MoSeS (space group Pm, monoclinic), ultrathin sheet, 1L by LDA+SOC -> computed min. direct gap 1.463 eV
La₂SSe₂ (space group P6̄m2, hexagonal) by HSE06@PBE -> computed min. direct gap 2.424 eV